trigonal Al3Cu2 [P-3m1, No. 164] was studied in DFT-LDA, where its mean atomic volume equals 14.0 Å^3/atom.
Within PET-OMAD-S (machine-learned potential), ZnHg3S4 [Amm2] is found to have a mean atomic volume of 24.9 Å^3/atom.
Within SCAN+rVV10, Al4P3As [R-3m] is found to have a mean atomic volume of 16.5 Å^3/atom.
tetragonal Ga2Ni3W [P4/mmm, No. 123] was studied in TPSS, where its mean atomic volume equals 12.3 Å^3/atom.
tetragonal TiScY [I4mm, No. 107] was studied in optB88-vdW, where its mean atomic volume equals 23.8 Å^3/atom.
Within hybrid DFT (HSE06), orthorhombic ordered LaIn0.5Ga1.5Al2 [Amm2, No. 38] (-0.8% uniaxial strain along [001]) is found to have a mean atomic volume of 21.3 Å^3/atom.
Within DFT (r2SCAN), tetragonal IrRuGeSi [P4mm, No. 99] is found to have a mean atomic volume of 13.5 Å^3/atom.
cubic PdFe4Ti [F-43m, No. 216] was studied in DFT (PBEsol) (remark: doubtful), where its mean atomic volume equals 12.1 Å^3/atom.